Calculated properties

1. BaMg₂P₂ in No. 164, temperature: 300, grain: 50, mass of: Ba, mass: 226.0: Boltzmann equation in PET-MAD, on a structure that the potential relaxed and DFT didn't, with Ba's mass set to 226 mean phonon thermal conductivity for 50 nm grains at 300 K from the Boltzmann transport equation with a machine-learned interatomic potential and a modified mass for one atomic species 3.04 W/mK
2. ordered Hg₀.₅Cd₀.₅S in No. 122, temperature: 300, grain: 50, mass of: Hg, mass: 112.4: Boltzmann equation in PET-MAD, on a structure that the potential relaxed and DFT didn't, with Hg's mass set to 112.4 mean phonon thermal conductivity for 50 nm grains at 300 K from the Boltzmann transport equation with a machine-learned interatomic potential and a modified mass for one atomic species 0.75 W/mK
3. YbBe₂P₂ in No. 164, temperature: 300, grain: 50, mass of: Yb, mass: 40.0: Boltzmann equation in PET-OMat, on a structure that the potential relaxed and DFT didn't, with Yb's mass set to 40 mean phonon thermal conductivity for 50 nm grains at 300 K from the Boltzmann transport equation with a machine-learned interatomic potential and a modified mass for one atomic species 11.70 W/mK